First-principles data

- hydroxylated m-HfO2(001) at a bridging OH coverage of 7.6 nm⁻², C atom (in C4H13HfN2O; bonded to 3 H and N; one of 4 alike) of the adsorbed product of the step O-Hf(NMe2)3* + H2O → O-Hf(NMe2)2(OH)* + HNMe2 (earlier: Hf(NMe2)4 binds at O-H and loses NMe2 as HNMe2), at a coverage of 0.95/nm²: r2SCAN ΔSCF on r2SCAN+rVV10 geometries (remark: not checked against measurements; the product may have lower forms) C 1s binding-energy shift relative to gas-phase Hf(NMe2)4 (C bonded to 3 H and N), averaged over 8 atoms of this kind -0.37 eV, ΔBE_initial(C 1s) vs. C bonded to 3 H and N in gas-phase Hf(NMe2)4, 8-atom mean 0.45 eV, ΔEFS for C 1s relative to C bonded to 3 H and N in gaseous Hf(NMe2)4, mean of 8 such atoms -0.82 eV